Calculations on C12H8AgN5O3 in C2 (at 1.5 GPa) with HSE06+D3 yield a calculated band gap of 3.18 eV.
With HSE, we obtain for CaAg2SnS4 in I222 a calculated band gap of 1.53 eV.
With HSE, we obtain for NiAgCu6 in Pmm2 (ε_biax = +1% in the (010) plane) a calculated band gap of 0.00 eV.
With GGA-PBEsol, we obtain for Nb3Si5C8 in P3m1 (at 4 GPa) a calculated band gap of 0.00 eV.
With HSE, we obtain for Ir4Zn3Sn in I4/mmm a calculated band gap of 0.00 eV.
Calculations on SrCu2GeS4 in P3_221 with r²SCAN yield a calculated band gap of 1.54 eV. Experimentally, SrCu2GeS4 (trigonal) has a band gap of 2.8 eV.
With B3LYP, we obtain for BaLaKS3 in Cmcm (on the lattice of BaLaAgS3) a calculated band gap of 2.69 eV.
With HSE, we obtain for Ge2HfSiO8 in Pmmm (lattice fixed to that of Ge2TiSiO8) a calculated band gap of 3.74 eV.